orthorhombic Cu2GeSe3 (Imm2), -0.5% biaxial strain in the (010) plane; LDA; mean density of states in a window of roughly ±0.2 eV centred on E$_F$ 0.145 states/eV per atom
BTeF (Amm2); HSE06+D3; ρ 3.389 g/cm^3; mean nearest-neighbour distance 1.602 Å; lattice parameter a 3.527 Å; length of lattice vector b 7.411 Å; c 5.901 Å; average of the 2 shortest interatomic distances from the Te site 2.175 Å
NiY (Cmcm); r2SCAN+rVV10; mean density of states in a window of roughly ±0.2 eV centred on E$_F$ 0.712 states/eV per atom; average Fermi velocity 3.910 10⁵ m/s
NiRhSrBaO$_6$ (F-43m); PET-OMat-S (machine-learned potential); isotropic shear modulus μ (Hill approximation) 61.80 GPa; Hill-averaged Young's modulus 158.6 GPa; stiffness matrix element C11 194.3 GPa; stiffness matrix element C12 85.51 GPa; stiffness matrix element C44 67.29 GPa; polycrystalline Poisson's ratio ν (Hill average) 0.283
caesium hexafluoroosmate(V) (R-3); PBEsol; bulk modulus K 10 GPa
GaZn$_2$Rh (P4/mmm); PBEsol; room-temperature resistivity 22 uOhm cm
V$_3$WZr$_2$ (R-3m); PET-OMat-S (machine-learned potential); bulk modulus K 135 GPa
SrCaAg4S4 (C2/m); PBEsol; shear sound speed (polycrystalline) 2.266 km/s; Debye temperature Θ$_D$ from the average sound velocity 275.6 K